Simulation summary

crystal	case	functional	vibrational zero-point correction to ΔE‡ with respect to the pre-reaction adsorption complex [eV]	transition-state ZPVE relative to that of the separated reactants [eV]	ΔZPE_ads (before reaction) [eV]	ZPE(product) − ZPE(separated reactants) [eV]
β-Si3N4(0001) with 6.0 F and 6.0 NH per nm²	etch step (*N)2(*NH)SiF + H2O(g) → (*N)(*NH)SiF(OH) + *NH (H2O breaking the Si-N back bond (to *N)), 1.50 nm² cell	r2SCAN+rVV10	-0.04	0.02	0.07	0.13